{"formula": "β-Ga2O3", "case": "lithium substituting for gallium, charge 0, spin 1, on the Ga site with 4 O at a mean 1.84 Å, about C1 symmetry, nucleus: O with 3 Ga at 1.85 to 1.93 Å, 2.72 Å from the atom with the most spin", "xc": "r2SCAN on HSE06 geometries", "¹⁷O quadrupolar coupling constant CQ [MHz]": 5.65, "atomic spin population (Voronoi partitioning) [electrons]": 0.056}
{"formula": "pristine Ge(100) in the p(2×2) buckled-dimer reconstruction after an uptake of 4.7 HF nm⁻²", "case": "recoil ejection of H from the surface, outward normal impulse on the hydrogen atom, bound to 1 surface germanium atom and recessed 0.16 Å from the highest atom, 1.28 nm² simulation cell at 0 K", "xc": "PBEsol on r2SCAN geometries", "remark": "the same calculation in r2SCAN missed its lab check on differences between elements' cohesive energies", "frozen-geometry removal energy E_rem of neutral H [eV]": 3.22}
{"formula": "[Co(C2H7O7P2)(H2O)4]²⁺(aq) ⇌ [Co(C2H6O7P2)(H2O)4]⁺(aq) + H⁺(aq)", "case": "ligand, in any protonation state: 1-hydroxyethane-1,1-diphosphonate", "xc": "ωB97M-V/SMD//B3LYP-D4 with no outer waters and a literature proton hydration energy", "remark": "this method missed its lab check; the method's mean absolute error on like measurements is 4.1 log units", "pK_a at 25 °C": -9.4, "standard Gibbs free energy of reaction at 25 °C [kJ/mol]": -53.4}
{"formula": "a-InGaZnO (In:Ga:Zn = 2:1:3)", "case": "O atom (neighbours Zn at 2.04 Å (which has 5 O), In at 2.07 Å (4 O), In at 2.12 Å (5 O), Zn at 2.14 Å (5 O); 2.73 Å from the defect) at an O vacancy (charge 0; the missing O was bonded to 2 In and 1 Zn; nearest metals In at 1.7 Å, In at 2.2 Å, Zn at 2.4 Å, In at 3.0 Å and In at 3.1 Å)", "xc": "LAK ΔSCF on r2SCAN geometries", "remark": "not checked against measurements; a learned potential made the glass", "core-electron binding energy shift ΔCEBE of O 1s from the O mean in the defect-free film [eV]": -0.19}
{"formula": "tetragonal PbTiO3", "sg": "P4mm", "case": "interstitial K", "xc": "DD-RSH-CAM", "remark": "a lower state may be missing; this method missed its lab check", "ε(0/+1) − Ev [eV]": 2.81, "Ec − ε(0/+1) [eV]": 1.05}
{"formula": "θ-Al2O3", "sg": "C2/m", "case": "La migration by the interstitial mechanism, path: the lowest for long-range travel along one line, charge +3", "xc": "hybrid DFT (HSE06)", "remark": "not checked against measurements", "Em [eV]": 1.56}
{"formula": "NiSi", "sg": "Pnma", "case": "random substitution of nickel by cobalt, 12.0 defects per 100 lattice sites, i.e. 24% of the Ni sublattice", "xc": "DFT (PBEsol)", "smallest nearest-neighbour separation between cobalt atoms [angstrom]": 2.66, "d_min(Co–Ni) [angstrom]": 2.63, "d_min(Co–Si) [angstrom]": 2.22, "smallest nearest-neighbour separation between nickel atoms [angstrom]": 2.62, "d_min(Ni–Si) [angstrom]": 2.24, "smallest nearest-neighbour separation between silicon atoms [angstrom]": 2.53}
{"formula": "a-InGaZnO (In:Ga:Zn = 10:1:1)", "case": "O atom (of a hydroxyl; neighbours In at 2.16 Å (which has 5 O), In at 2.29 Å (6 O), In at 2.46 Å (6 O); H at 0.972 Å; 0.97 Å from the defect) at interstitial H (charge +1; as a hydroxyl; nearest metals In at 2.7 Å, In at 2.7 Å, In at 2.7 Å, In at 3.2 Å and In at 3.2 Å)", "xc": "r2SCAN with a full core hole", "remark": "such values missed their lab check; a learned potential made the glass; the structure isn't a minimum in HSE06", "O K-edge NEXAFS onset shift referenced to the same atom without the defect [eV]": 2.37, "shift in the center of gravity of the O K-edge absorption relative to the same atom without the defect [eV]": 0.82}
{"formula": "the aqueous cleavage of the Ge-Ge bond of GeH-Ge at a corner of a ten-atom cage cut from germanium and capped with H, as on a (111) face (a cluster model of germanium) by HF2⁻", "case": "3 further explicit waters, etchant at 1 mol/L, direct path with no adduct", "xc": "ωB97M-V/C-PCM//B3LYP-D4", "remark": "this method missed its lab check; rough, as its top isn't a saddle; ωB97M-V's barriers for Ge and SiGe are far above those from measured etch rates", "activation free energy at 25 °C (largest rise from the reactants or any earlier minimum) [kJ/mol]": 151.0, "lg(k/s⁻¹) per bond from Eyring theory at 25 °C and c(etchant) = 1 mol/L": -13.7}
{"formula": "Br segregated at the Σ9 (114)[1-10] symmetric tilt grain boundary in bcc Mo", "case": "0.84 nm² per solute atom", "xc": "DFT (PBEsol)", "remark": "only its sign in r2SCAN was checked against measurements", "Rice-Wang ΔW_sep per solute, most favorable free-surface site on either side of the fracture (< 0 embrittling) [eV]": -4.44}
{"formula": "a-InGaZnO (In:Ga:Zn = 2:1:1)", "case": "36 In atoms, defect-free, melt-quenched sample 8", "xc": "r2SCAN with semicore states", "remark": "such values missed their lab check, which had only other elements; a learned potential made the glass", "mean absolute ¹¹⁵In quadrupolar coupling constant C_Q over all sites [MHz]": 198, "mean absolute ¹¹⁵In C_Q of the 8 InO5 sites [MHz]": 204, "mean absolute ¹¹⁵In C_Q of the 25 InO6 sites [MHz]": 194}
{"formula": "CdMg3Te4", "sg": "P-43m", "case": "tungsten interstitial, atomically ordered alloy", "xc": "hybrid DFT (HSE06)", "remark": "a lower state may be missing; spin-orbit coupling matters here, and is left out; less sure for a partly filled d or f shell; a charge may not be stable; the host's gap may be too narrow; this method missed its lab check", "ε(+1/+2) − Ev [eV]": 1.48, "Ec − ε(+1/+2) [eV]": 1.27, "ε(0/+1) − Ev [eV]": 1.71, "Ec − ε(0/+1) [eV]": 1.04}